DFT results

Compound	Space group	Theory	Worst-axis resistivity scaling figure of merit ρ0 × λ [×10⁻¹⁶ Ω m²]
orthorhombic Y4SnTe2S	Imma	r²SCAN+rVV10	33.1
orthorhombic Sc8RuBi2	Immm	r2SCAN meta-GGA	50.1